DFT results

DFT-PBE run on ordered W0.5Mo0.5Te2, Ta-for-Mo substitution (Ta_Mo) in a sheet, 1 out of 6 finished: unit cell dimension a = 3.475 Å, cell length b = 6.369 Å, thickness t measured between outermost atomic centres = 4.229 Å, mean distance between the dopant and its 8 nearest neighbours = 2.843 Å, ΔA_atom/A_atom = 0.039 %
DFT (r2SCAN) run on fluorite-type strontium fluoride, Y-for-Sr substitution (Y_Sr), 1 out of 8 finished: unit cell dimension a = 5.787 Å, mean distance between the dopant and its 8 nearest neighbours = 2.305 Å, relative variation of the volume per atom = -0.488 %
rev-vdW-DF2 run on MoVTe4 (space group P-6m2), Sb substituting for Te (next to 3 Mo), 6.25% Sb finished: unit cell dimension a = 3.570 Å, c = 13.51 Å, mean distance between the dopant and its 3 nearest neighbours = 2.761 Å, relative variation of the volume per atom = -1.345 %
DFT (r2SCAN) run on Cd3SeS2 (space group Imm2), Te-for-S substitution (Te_S), 1 out of 10 finished: unit cell dimension a = 4.247 Å, cell length b = 12.75 Å, c = 6.000 Å, mean distance between the dopant and its 4 nearest neighbours = 2.790 Å, relative variation of the volume per atom = 2.220 %
DFT (r2SCAN) run on AcCl3 (actinium chloride) (space group P6_3/m), Sr-for-Ac substitution (Sr_Ac), dopant: Sr, 16.7% finished: unit cell dimension a = 7.718 Å, c = 4.549 Å, mean distance between the dopant and its 9 nearest neighbours = 3.062 Å, relative variation of the volume per atom = -0.196 %
PBE+D3(BJ) run on NbW3Se8 (space group Pmm2), Bi-for-W substitution (Bi_W) (site 3 of 3), 1 out of 6 finished: unit cell dimension a = 3.419 Å, cell length b = 12.45 Å, c = 5.925 Å, mean distance between the dopant and its 6 nearest neighbours = 2.768 Å, relative variation of the volume per atom = 4.861 %
DFT (r2SCAN) run on ZrTa2C3 (space group P-3m1) finished: unit cell dimension a = 3.206 Å, c = 7.871 Å, density = 11.59 g cm⁻³, mean NN distance = 2.252 Å, min. internuclear distance = 2.234 Å
DFT-PBE run on Cd3Zn3S4Se2 (space group P3m1) finished: unit cell dimension a = 4.081 Å, c = 20.14 Å, density = 4.686 g cm⁻³, mean NN distance = 2.457 Å, mean interatomic distance between zinc and its 4 nearest neighbouring atoms = 2.461 Å
DFT-PBEsol run on TiNbMo2 (space group Imm2) finished: unit cell dimension a = 3.156 Å, cell length b = 4.422 Å, c = 9.099 Å, density = 8.699 g cm⁻³, mean NN distance = 2.692 Å, min. internuclear distance = 2.664 Å
DFT-PBEsol run on TaB2 (tantalum diboride), slab cut parallel to the (11-20) plane, thickness: approx. 9 Å finished: unit cell dimension a = 3.284 Å, cell length b = 5.351 Å, mean NN distance = 1.978 Å, thickness t measured between outermost atomic centres = 7.738 Å
DFT-PBEsol run on GaAlNAs (space group P3m1) finished: unit cell dimension a = 3.565 Å, c = 5.990 Å, density = 4.674 g cm⁻³, mean NN distance = 2.060 Å, min. internuclear distance = 1.881 Å
DFT-PBE run on IrPtO4 (space group Cmmm) finished: unit cell dimension a = 6.416 Å, cell length b = 6.449 Å, c = 3.202 Å, density = 11.31 g cm⁻³, mean NN distance = 1.984 Å, min. internuclear distance = 1.970 Å
DFT-PBEsol run on Re2C (space group P6_3/mmc), Fe-for-Re substitution (Fe_Re), 1 out of 16 finished: unit cell dimension a = 2.828 Å, c = 9.778 Å, mean distance between the dopant and its 3 nearest neighbours = 2.078 Å, relative variation of the volume per atom = -1.303 %
PBE+D3(BJ) run on Hf3ZrS7Se (space group P1), Nb substituting for Hf (site 2 of 3), 1 in 6 finished: unit cell dimension a = 3.597 Å, cell length b = 6.229 Å, c = 12.12 Å, mean distance between the dopant and its 6 nearest neighbours = 2.501 Å, relative variation of the volume per atom = -2.028 %
DFT-PBEsol run on beta′-MgAg finished: unit cell dimension a = 3.283 Å, density = 6.202 g cm⁻³, mean NN distance = 2.843 Å, min. internuclear distance = 2.843 Å [experiment: a = 3.32 Å (B2), density 6.089 g/cm³ (beta', single crystal, 150 K)]
DFT-PBEsol run on InCuGa2O4 (space group P-6m2), As-for-O substitution (As_O) (next to 3 Ga and 1 In), dopant: As, 25% finished: unit cell dimension a = 3.032 Å, c = 14.19 Å, mean distance between the dopant and its 4 nearest neighbours = 2.761 Å, relative variation of the volume per atom = 19.51 %
PBE+D3(BJ) run on Bi2Sb2Se3Te3 (space group Cm), Sn-for-Bi substitution (Sn_Bi) (next to 6 Se), 1 out of 6 finished: unit cell dimension a = 7.240 Å, cell length b = 4.199 Å, c = 19.57 Å, mean distance between the dopant and its 6 nearest neighbours = 2.933 Å, relative variation of the volume per atom = -0.990 %
DFT-PBEsol run on InGa3As4 (space group P-43m), Pb substituting for In, 1 in 4 finished: unit cell dimension a = 5.798 Å, mean distance between the dopant and its 4 nearest neighbours = 2.717 Å, relative variation of the volume per atom = 1.628 %
DFT-PBEsol run on zinc-blende AlAs (space group F-43m), Sn substituting for As, 1 in 16 finished: unit cell dimension a = 5.714 Å, mean distance between the dopant and its 4 nearest neighbours = 2.602 Å, relative variation of the volume per atom = 1.746 %
DFT (r2SCAN) run on Th3In5 (space group Cmcm), Pb substituting for In (site 2 of 3), 1 in 20 finished: unit cell dimension a = 10.32 Å, cell length b = 8.294 Å, c = 10.41 Å, mean distance between the dopant and its 10 nearest neighbours = 3.301 Å, relative variation of the volume per atom = 0.276 %
DFT-PBE run on LaRu2Si2 (space group I4/mmm), Pt-for-Ru substitution (Pt_Ru), 1 out of 10 finished: unit cell dimension a = 4.223 Å, c = 10.06 Å, mean distance between the dopant and its 4 nearest neighbours = 2.462 Å, relative variation of the volume per atom = -0.017 %
DFT-PBE run on InCu3O2 (space group P2), N-for-O substitution (N_O) (4-fold site), dopant: N, 25% finished: unit cell dimension a = 4.758 Å, cell length b = 4.670 Å, c = 8.496 Å, mean distance between the dopant and its 4 nearest neighbours = 1.848 Å, relative variation of the volume per atom = -3.659 %
DFT-PBEsol run on SnGeSi4N8 (space group Pm) finished: unit cell dimension a = 7.895 Å, cell length b = 3.019 Å, c = 7.924 Å
DFT-PBE run on zinc-blende gallium nitride, P-for-N substitution (P_N), 1 out of 16 finished: unit cell dimension a = 4.609 Å, mean distance between the dopant and its 4 nearest neighbours = 2.236 Å, relative variation of the volume per atom = 4.003 %